Within PBEsol ΔSCF on r2SCAN geometries, a Zr atom (bonded to 6 O at 2.05 to 2.21 Å; 3.5 Å into the monoclinic ZrO2(010) from the electrode's outer plane) in a stack of TiN(001)/monoclinic ZrO2(010)/TiN(001) capacitor (remark: atoms' shifts narrowly missed their lab check; one small model of the interface; the stack has a lower, rebuilt form; the stack's own moments are left out; a final state screened by an electron from the metal, up to 1 eV under the poorly screened one; the oxide's binding energies are probably too high) is found to have a difference of the Zr 3d binding energy from that of gaseous ZrF4 (the solid's counted from the Fermi level, and the gas's from the vacuum level) of -9.02 eV.

Within r2SCAN+rVV10, a Pca2_1 HfO2 (101) slab in vacuum (8 cation layers) (polar axis c, at +3% biaxial strain, with 1 × (OH⁻ added on the positive face and H⁺ added on the negative face) per 39 Å² cell) (remark: not checked against measurements) is found to have a mean bond length in cation layer 1 (counted from the polarization's positive face) of 2.092 Å, a mean bond length in cation layer 2 (counted from the polarization's positive face) of 2.119 Å, a mean bond length in cation layer 3 (counted from the polarization's positive face) of 2.145 Å, a mean bond length in cation layer 4 (counted from the polarization's positive face) of 2.145 Å, a mean bond length in cation layer 5 (counted from the polarization's positive face) of 2.148 Å and a mean bond length in cation layer 6 (counted from the polarization's positive face) of 2.143 Å.

The (Mn_Ga + Va_Ga) complex in wurtzite GaN (net spin 2 μB at charge -1 and 3 μB at charge -2) was studied in r2SCAN (remark: the spin is unsure; may be a broken-symmetry spin state; such barriers missed their lab check, and real ones can be far lower), where its classical capture barrier from the configuration-coordinate curves (electron capture at charge -1) equals 0.01 eV and its Marcus capture barrier (electron capture at charge -1) equals 0.03 eV.

C2H4 on the Si-terminated PtSi(011) surface (axes b < a < c) was studied in detailed balance with unit sticking on optB88-vdW//rev-vdW-DF2 (remark: the same calculation in rev-vdW-DF2 missed its lab check on binding energies), where its log10 of the desorption rate constant in s⁻¹ (200 °C) equals -0.9, its log10 of the desorption rate constant in s⁻¹ (300 °C) equals 2.2 and its log10 of the desorption rate constant in s⁻¹ (400 °C) equals 4.4.

the process e⁻ + ZrCl3(OCH2CF3) → ZrCl3⁻ + OCH2CF3 (DEA, gas phase) was studied in PBE0-D3(BJ)//ωB97X-D3(BJ) (remark: not checked against measurements; a ground state's spin is unsure), where its thermochemical threshold energy at 0 K equals 3.54 eV.

Within scalar-relativistic MP2, the isolated neutral Mg–Bi diatomic system (lowest electronic state found, relative to the separate atoms) (remark: not checked against measurements; lacks spin-orbit coupling, which matters here) is found to have an interaction energy (1.6 Å apart) of 13.42 eV, an interaction energy (1.8 Å apart) of 6.549 eV, an interaction energy (2 Å apart) of 3.006 eV, an interaction energy (2.2 Å apart) of 1.264 eV, an interaction energy (2.4 Å apart) of 0.443 eV and an interaction energy (2.6 Å apart) of -0.087 eV.

Ag on Al's site in InAl7N8 in Cm (an ordered alloy, on the 2a site with 4 N neighbours at a mean 1.91 Å) was studied in DD-RSH-CAM (remark: this charge state isn't settled), where its distance from the Ag atom to its nearest neighbour, N (charge +2) equals 2.31 Å, its displacement of the Ag atom from the lattice site (charge +2) equals 0.73 Å, its distance from the Ag atom to its nearest neighbour, N (charge +1) equals 2.19 Å, its displacement of the Ag atom from the lattice site (charge +1) equals 0.02 Å, its distance from the Ag atom to its nearest neighbour, N (charge 0) equals 2.15 Å and its displacement of the Ag atom from the lattice site (charge 0) equals 0.05 Å.

Within B2GP-PLYP-D3(BJ)//ωB97X-D3(BJ), the reaction SiHFCl(g) + e⁻ → SiFCl⁺(g) + H(g) + 2e⁻ (remark: not checked against measurements) is found to have a thermochemical threshold energy at 0 K of 11.87 eV.